Simulation summary

the study of doping limits (r2SCAN+rVV10, against HSE06's band edges) gives SnSi4 (I41/a) a p-type Fermi-level pinning energy above the valence-band maximum of -1.17 eV and an upper limit of the Fermi level under n-type doping, measured down from the CBM of -0.96 eV.
DFT (r2SCAN) predicts that Ni<sub>5</sub>Au<sub>4</sub>Ga<sub>6</sub> intermetallic (I4/mmm) has a ΔE<sub>f</sub> of -0.24 eV per atom.
DFT (r2SCAN) gives FePd<sub>6</sub>Pt<sub>4</sub>Cd intermetallic (P4/mmm) a ΔE<sub>f</sub> of -0.12 eV per atom.
r2SCAN+rVV10 gives Ac<sub>2</sub>MgSiN<sub>4</sub> (I-4) a ρ of 7.76 g/cm^3, an energy relative to the most stable decomposition products of 236 meV atom⁻¹ and a cohesive energy of 5.42 eV per atom.
DFT (r2SCAN) predicts that Ba<sub>5</sub>Lu<sub>2</sub>Hf<sub>2</sub>O<sub>11</sub>F<sub>2</sub> (I4/mmm) has a volume of 16.0 Å^3/atom.
hybrid DFT (HSE06) predicts that the mercury aluminum sulfide HgAl<sub>2</sub>S<sub>4</sub> (P-42c) has a calculated band gap of 3.02 eV.
r2SCAN+U predicts that the strontium manganese iron oxide Sr<sub>6</sub>Mn<sub>2</sub>Fe<sub>2</sub>O<sub>13</sub> (Cmmm) has a total magnetic moment per atom of 0.00 μ_B/atom.
As measured, SnS2 (2H, P-3m1) has a band gap of 2.2 eV (indirect). hybrid DFT (HSE06) predicts that the tin sulfide SnS<sub>2</sub> (P-31c) has a calculated band gap of 2.38 eV.
r2SCAN+rVV10 predicts that the strontium lanthanum oxide SrLa<sub>2</sub>O<sub>4</sub> (P3m1) has a B<sub>0</sub> of 110 GPa.
DFT (r2SCAN) predicts that ScHf7TiN11 (Cm) has a ρ of 10.62 g/cm^3, an energy relative to the most stable decomposition products of 43 meV atom⁻¹, a cohesive energy of 7.18 eV per atom and an electronic density of states at the Fermi level N(E<sub>F</sub>) of 0.16 per eV per atom.
DFT (r2SCAN) predicts that Ta2GaC MAX phase (P63/mmc) has a shear modulus of 121 GPa and an elastic modulus (E) of 306 GPa.
RPBE predicts that a (0001)-oriented surface of MnPt<sub>4</sub> intermetallic (R-3m) has a RPBE adsorption energy of H of -0.29 eV.
DFT (r2SCAN) predicts that the cerium yttrium nitride CeY<sub>3</sub>N<sub>4</sub> (Pm-3m) has a calculated band gap of 0.00 eV.
DFT (r2SCAN) predicts that Ti<sub>6</sub>RhGa intermetallic (Pm-3) has a ΔE<sub>f</sub> of -0.39 eV per atom.
DFT (r2SCAN) gives the hexagonal GdInO<sub>3</sub>(11-20) surface a surface formation energy of 0.98 J/m2.
r2SCAN+U predicts that the neutral O vacancy (V<sub>O</sub>) in calcium tungsten oxide Ca<sub>3</sub>WO<sub>6</sub> (R3) has a change in net magnetic moment per vacancy of 2 μB.
r2SCANh predicts that Zn<sub>8</sub>Al<sub>7</sub>GeSiP<sub>7</sub>S<sub>8</sub> (R3m) has a ΔE<sub>f</sub> of -0.77 eV per atom.
r2SCAN+U, with Er³⁺ and U = 5 eV gives Er6PtCl10 (P-1) (U: 5, valence: 3) a position of the highest occupied 4f level (r2SCAN+U) of -7.7 eV and a position of the lowest unoccupied 4f level (r2SCAN+U) of 1.0 eV.
DFT (r2SCAN) gives the (11-20) surface of HfCu2 (P6/mmm) a workfunction of 4.36 eV.
DFT (r2SCAN) gives Sr<sub>3</sub>RhPt<sub>2</sub>Sn<sub>3</sub> intermetallic (P-62m) a total magnetic moment per atom of 0.00 μ_B/atom.
DFT (r2SCAN) predicts that the (102) surface of BaCoGa6 (P4/mmm) has a workfunction of 3.92 eV.
DFT (r2SCAN) predicts that the ruthenium rhenium oxide Ru<sub>2</sub>Re<sub>3</sub>O<sub>12</sub> (Cmm2) has a ΔE<sub>f</sub> of -1.47 eV per atom.
hybrid DFT (HSE06) predicts that Ba2ZrSe2S2 (I4/mmm) has a ΔE<sub>f</sub> of -2.11 eV per atom.
DFT (r2SCAN) predicts that W<sub>2</sub>Re intermetallic (C2/m) has a total magnetic moment per atom of 0.00 μ_B/atom.